We ran DFT-LDA on tetragonal TiWAl₆ [P4/mmm] and found that its mean density of states in a window of roughly ±0.4 eV centred on E_F is 0.365 states/eV per atom.

When TiHfCN [R3m] is calculated with WC, the mean density of states in a window of roughly ±0.4 eV centred on E_F is 0.297 states/eV per atom.